First-principles data

a shorted capacitor of wurtzite Zn0.67Mg0.33O (0001) between Zr-ended ZrN(111) electrodes, 8 cation planes thick, ordered alloy with zigzag chains of the rarer cation, rock-salt ZrN strained to fit the film, single domain by LDA on r2SCAN+rVV10 geometries (remark: the same calculation in HSE06 missed its lab check; an interface reacted; carriers spilled into the film in r2SCAN+rVV10, so barriers and fields reflect a pinned band edge, not the interface) => n-type SBH (polarization away from the interface) -0.31 eV, n-type Schottky barrier with polarisation pointing towards the interface -0.88 eV, depth of the valence-band maximum below the electrode Fermi level (P away from the interface) 1.96 eV, depth of the valence-band maximum below the electrode Fermi level (P toward the interface) 2.53 eV
a shorted capacitor of wurtzite AlN (0001) between Pt(111) electrodes, 8 cation planes thick, fcc Pt strained to fit the film, abrupt single-domain model, with 1/3 N removed for each outermost cation at its top interface, polarized away from the top interface by RPBE on r2SCAN+rVV10 geometries (remark: the same calculation in HSE06 missed its lab check; an electrode reconstructed) => n-type SBH (polarization away from the interface) 2.50 eV, n-type Schottky barrier with polarisation pointing towards the interface 2.98 eV, depth of the valence-band maximum below the electrode Fermi level (P away from the interface) 1.85 eV, depth of the valence-band maximum below the electrode Fermi level (P toward the interface) 1.37 eV
capacitor at V = 0 (film: wurtzite Al0.86B0.14N (0001), both electrodes: TaN (111) with N termination), 8 cation planes thick, ordered alloy with zigzag chains of the rarer cation, rock-salt TaN strained to fit the film, single domain by PBEsol with a finer k-mesh on r2SCAN+rVV10 geometries (remark: the same calculation in HSE06 missed its lab check; an electrode reconstructed; an interface reacted) => n-type SBH (polarization away from the interface) 2.84 eV, n-type Schottky barrier with polarisation pointing towards the interface 3.44 eV, depth of the valence-band maximum below the electrode Fermi level (P away from the interface) 1.65 eV, depth of the valence-band maximum below the electrode Fermi level (P toward the interface) 1.06 eV
short-circuited Mo(110)/Pca2_1-ZrO2(001)/Mo(110) heterostructure, 8 cation planes thick, bcc Mo strained to fit the film, abrupt single-domain model, polarization counted from cubic fluorite, with 1/2 O added and 1/2 H added for each outermost cation at its top interface, polarized away from the top interface by TASK on r2SCAN+rVV10 geometries (remark: the same calculation in HSE06 missed its lab check) => n-type SBH (polarization away from the interface) 1.55 eV, n-type Schottky barrier with polarisation pointing towards the interface 1.66 eV, depth of the valence-band maximum below the electrode Fermi level (P away from the interface) 3.56 eV, depth of the valence-band maximum below the electrode Fermi level (P toward the interface) 3.45 eV
short-circuited MIM structure (insulator: wurtzite AlN(0001), electrodes: HfN(110)), 8 cation planes thick, rock-salt HfN strained to fit the film, abrupt single-domain model by LDA on r2SCAN+rVV10 geometries (remark: the same calculation in HSE06 missed its lab check) => n-type SBH (polarization away from the interface) 2.48 eV, n-type Schottky barrier with polarisation pointing towards the interface 1.46 eV, depth of the valence-band maximum below the electrode Fermi level (P away from the interface) 1.80 eV, depth of the valence-band maximum below the electrode Fermi level (P toward the interface) 2.83 eV
short-circuited Cr(110)/Pca2_1-ZrO2(001)/Cr(110) heterostructure, 8 cation planes thick, bcc Cr strained to fit the film, abrupt single-domain model, polarization counted from cubic fluorite by RPBE on r2SCAN+rVV10 geometries (remark: the same calculation in HSE06 missed its lab check) => n-type SBH (polarization away from the interface) 1.18 eV, n-type Schottky barrier with polarisation pointing towards the interface 1.03 eV, depth of the valence-band maximum below the electrode Fermi level (P away from the interface) 2.79 eV, depth of the valence-band maximum below the electrode Fermi level (P toward the interface) 2.93 eV
shorted metal-ferroelectric-metal structure of Pca2_1 ZrO2(001) with V-terminated VN(111) as top and bottom electrodes, 8 cation planes thick, rock-salt VN strained to fit the film, abrupt single-domain model, polarization counted from cubic fluorite by LDA on r2SCAN+rVV10 geometries (remark: the same calculation in HSE06 missed its lab check; the electrode is strained by up to 5.0%) => n-type Schottky barrier with polarisation pointing towards the interface 1.27 eV
short-circuited W(110)/Pca2_1-Hf0.5Zr0.5O2(001)/W(110) heterostructure, 8 cation planes thick, ordered alloy, bcc W strained to fit the film, abrupt single-domain model, polarization counted from cubic fluorite, with Ti in place of the metal of the electrode's first plane at its top interface, polarized toward the top interface by RPBE on r2SCAN+rVV10 geometries (remark: the same calculation in HSE06 missed its lab check; a band edge is near the Fermi level in r2SCAN+rVV10, so carriers may spill into the film; electrons in the film probably pin an interface's barrier) => n-type SBH (polarization away from the interface) 1.19 eV, n-type Schottky barrier with polarisation pointing towards the interface 0.24 eV, depth of the valence-band maximum below the electrode Fermi level (P away from the interface) 2.94 eV, depth of the valence-band maximum below the electrode Fermi level (P toward the interface) 3.89 eV
tetragonal PbTiO3 (001) (space group P4mm) grown on SrO-terminated SrRuO3(001) and capped by SrO-terminated SrVO3(001), in short circuit, 17 cation planes thick, ending in TiO2, cubic perovskite SrRuO3 and cubic perovskite SrVO3 strained to fit the film, abrupt single-domain model, polarized away from the top interface by LDA on r2SCAN+rVV10 geometries (remark: the same calculation in HSE06 missed its lab check; carriers spilled into the film in r2SCAN+rVV10, so barriers and fields reflect a pinned band edge, not the interface) => n-type SBH (polarization away from the interface) 0.74 eV, n-type Schottky barrier with polarisation pointing towards the interface -0.30 eV, depth of the valence-band maximum below the electrode Fermi level (P away from the interface) 0.82 eV, depth of the valence-band maximum below the electrode Fermi level (P toward the interface) 1.85 eV
shorted metal-ferroelectric-metal structure of Pca2_1 Hf0.5Zr0.5O2(001) with Ti-terminated TiN(111) as top and bottom electrodes, 8 cation planes thick, ordered alloy, rock-salt TiN strained to fit the film, single domain, polarization counted from cubic fluorite, with Si in place of all the outermost cations at its top interface, polarized away from the top interface by r2SCAN+rVV10 (remark: the same calculation in HSE06 missed its lab check; an interface reacted; the film became distorted at an interface) => n-type SBH (polarization away from the interface) 1.53 eV, n-type Schottky barrier with polarisation pointing towards the interface 0.33 eV, depth of the valence-band maximum below the electrode Fermi level (P away from the interface) 3.08 eV, depth of the valence-band maximum below the electrode Fermi level (P toward the interface) 4.28 eV
shorted metal-ferroelectric-metal structure of Pca2_1 HfO2(001) with Ti-terminated TiN(111) as top and bottom electrodes, 8 cation planes thick, rock-salt TiN strained to fit the film, abrupt single-domain model, polarization counted from cubic fluorite, with 1/2 O added and 1/2 H added for each outermost cation at its top interface, polarized toward the top interface by LDA on r2SCAN+rVV10 geometries (remark: the same calculation in HSE06 missed its lab check) => n-type SBH (polarization away from the interface) 0.87 eV, n-type Schottky barrier with polarisation pointing towards the interface 0.98 eV, depth of the valence-band maximum below the electrode Fermi level (P away from the interface) 3.44 eV, depth of the valence-band maximum below the electrode Fermi level (P toward the interface) 3.33 eV
a shorted capacitor of wurtzite Zn0.67Mg0.33O (0001) between Ta-ended TaC(111) electrodes, 8 cation planes thick, ordered alloy with zigzag chains of the rarer cation, rock-salt TaC strained to fit the film, single domain by PBEsol on r2SCAN+rVV10 geometries (remark: the same calculation in HSE06 missed its lab check; an interface reacted; a band edge is near the Fermi level in r2SCAN+rVV10, so carriers may spill into the film) => n-type SBH (polarization away from the interface) -0.25 eV, n-type Schottky barrier with polarisation pointing towards the interface -0.47 eV, depth of the valence-band maximum below the electrode Fermi level (P away from the interface) 1.88 eV, depth of the valence-band maximum below the electrode Fermi level (P toward the interface) 2.10 eV